* amorphous InGaZnO4 (cooled at 3 K/ps), O atom (of a hydroxyl; neighbours Zn at 2.00 Å (which has 5 O), Zn at 2.05 Å (4 O), In at 2.21 Å (5 O); H at 1.001 Å; 1.0 Å from the defect) at interstitial H (charge +1; as a hydroxyl; nearest metals Zn at 2.4 Å, Zn at 2.4 Å, In at 2.5 Å, Ga at 2.6 Å and Ga at 2.9 Å): HSE06 ΔSCF on r2SCAN geometries (remark: a learned potential made the glass; includes a lasting rearrangement of the glass; without the cell's charged background, about 0.2 eV higher per unit of positive charge) O 1s binding energy relative to the average for oxygen in the defect-free film 1.31 eV
* densified glassy SiO2, one HCl molecule, at one cell's bottleneck, in a ring of 9 Si and 9 O atoms, centred 1.99 Å from the nearest atom of the undisturbed glass, closest contact H to O 1.51 Å, at the transition state: r2SCAN+rVV10 (remark: the glass is a bond-switching model; for the intact gas, which may also react with the glass; the top is approximate, as no saddle converged) net charge of the molecule from Bader analysis -0.02 e, guest molecule bond length 1.348 Å, largest shift in position of a host atom 0.65 Å, ΔE_strain of the amorphous host 1.73 eV